Computed values

PBEsol run on orthorhombic Sc₂Pb₄NbBiO₁₂ (space group Pmm2, orthorhombic) (remark: doubtful: the cell and its end members may not have kept one structure) finished: excess enthalpy over a mechanical mixture of Amm2 ScPb₂NbO₆ and Amm2 ScPb₂BiO₆ = 3.053 meV/atom